First-principles data

Crystal, Space group, Theory, Remark, Net magnetic moment [μB/atom]
Co5Ru11, "P4/mmm, #123", r²SCAN, -, 1.48
Mg2TiRh3, "Cmmm, #65", r²SCAN, -, 0.00
Pd6InBi, P4/mmm, r²SCAN, -, 0.00
platinum disulfide, "P-3m1, #164", vdW-DF-cx, -, 0.00
Zn7Ni8TiO16, R-3m, r²SCAN+U, the magnetic order is undecided, 0.06
Hf3SiC, "Cmcm, #63", r²SCAN, -, 0.00
TiTeSe, "P3m1, #156", r²SCAN+rVV10, -, 0.00
ScTcGe2, "Immm, #71", r²SCAN, -, 0.00